Simulation summary

[DD-PBE0] single N-for-O substitution in an amorphous oxide with cation composition In:Ga:Zn = 3:1:1, per-site values, averaged (remark: a learned potential made the glass; not checked against measurements, and a related check on crystals missed): reaction energy of filling the O vacancy (negative if favourable) (from ½N2, charge 0 when empty and -1 when filled, Fermi level at the conduction band minimum) = 0.44 eV